Simulation summary

* CuAg3Ge4P4S4 (R3m): SCAN+rVV10 (remark: doubtful: it includes the strain energy of another functional's geometry) mixing energy relative to CuGePS and AgGePS in the R3m structure 15.03 meV atom⁻¹